DFT results

Q: What does LDA give for rutile TiO₂ with 3 Ti replaced by Ge in a supercell of 8 formula units (one quasi-random structure, cell and atomic positions fully optimized) (remark: not checked against measurements)?
A: The energy relative to 0.625 rutile TiO2 + 0.375 rutile GeO2 is 62.4 meV per formula unit.